Simulation summary

monoclinic TaNb2C3 in Cm | SevenNet-0 (machine-learned potential) | lowest zone-center optical phonon frequency (negative if imaginary) 82.82 cm⁻¹